Calculated properties

- Si₅C₃Ge₂ (R3m, No. 160), (0001) in-plane biaxial strain of +0.5%: DFT (PBEsol) volume 13.6 Å³ per atom
- HfZrS₄ (P2/m, No. 10), (100) in-plane biaxial strain of +1%: PBE+D3(BJ) longest distance from Hf to its first shell of neighbours 2.550 Å, strain normal to the (100) plane -0.403 %
- MoS₂, two-dimensional (2D) nanosheet, +1.2% in-plane biaxial strain: non-SCC DFTB+LJ (tight binding) (remark: without LO-TO splitting) highest zone-center phonon frequency 716 cm⁻¹
- KAlNb₂O₆ (P4/mmm, No. 123): MACE-MPA-0 (machine-learned potential) volume 13.3 Å³ per atom
- InAlPAs (P3m1, No. 156): LDA (VWN) computed smallest direct gap 1.040 eV
- EuFe3Al2 (P6/mmm): PBE+U net magnetic moment 0.18 μB per atom
- Sr₂ScNbO₆ (P4/mmm, No. 123): MACE-MPA-0 (machine-learned potential) lowest optical phonon at the zone centre (negative if imaginary) -168.2 cm⁻¹
- Sr₂HfPbO₆ (Fm3̄m, No. 225), P = 3 GPa: DFT-LDA computed smallest direct gap 3.099 eV
- Mg₅ZnSe₆ (P4/mmm, No. 123): PBE+U+D3(BJ) mean electron effective mass 0.32 electron masses
- BaSrTi₂O₆ (R3m, No. 160), (0001) in-plane biaxial strain of -2%: DFT (PBEsol) hole mass (harmonic mean over directions) 1.130 m_e, energy relative to the unstrained cell 11.91 meV/atom, mean in-plane stress, positive in tension -7.732 GPa
- MnFePtNi (Pmmm, No. 47), (010) in-plane biaxial strain of +3%, no out-of-plane cell relaxation: DFT (PBEsol) (remark: not the ground state) mean distance to the nearest neighbour 2.600 Å, shortest distance from Pt to its first shell of neighbours 2.600 Å, longest distance from Pt to its first shell of neighbours 2.657 Å
- LaZnPO (P4/nmm, No. 129): DFT (r2SCAN) volume 18.1 Å³ per atom